First-principles data

[r²SCAN+U] Li3Fe2O5 (space group C2/m): density = 4.11 g/cm³, energy above competing phases = 8 meV/atom